DFT results

We ran LDA on tetragonal V3Hf (space group P4/nmm) and found that its density of states within about 0.4 eV of the Fermi energy is 1.563 states/eV per atom.